Crystal & Symmetry & Method & Result \\
\hline
Th$_2$V$_2$O$_9$ & Cmce & r2SCAN+U & bulk elastic modulus 112 GPa \\
Mg$_2$HfTe$_4$ & Cmmm & hybrid DFT (HSE06) & calculated smallest direct band-gap energy E$_g$,dir 0.93 eV; calculated band gap including spin-orbit coupling 0.34 eV \\